DFT results

oxygen vacancy in low-density amorphous InGaZnO4 (5.53 g/cm³), 168-atom model no. 6 by HSE06 + transition-state theory with r2SCAN prefactors (remark: a learned potential made the glass; not checked against measurements) -> activation energy of the defect diffusion coefficient, charge +2, 100–400 °C 1.31 eV, log10 D0 (cm²/s), q = +2, 100–400 °C -1.7
methylated amorphous SiO2 (a model of SiOCH), with 2.8 Si-CH3 and 1.4 OH per nm², carrying the product of O-H* + Ru(tmm)(CO)3 → O-Ru(CO)3(tmm·H)*, reaction Ru(CO)3(tmm·H)* + H2 → RuH(CO)3(tmm·H)* + H* (with that H on an atom that held the fragment), A = 1.45 nm² per cell by optB88-vdW//r2SCAN+rVV10 (remark: not checked against measurements; one patch of a glass that a learned potential made; the precursor's own reaction is doubtful; the reference surface relaxed to a lower form; the slab may have a lower form; the surface rearranged as it relaxed) -> ΔE‡ relative to the separated reactants 1.20 eV, energy change of reaction from isolated reactants to adsorbed products 0.23 eV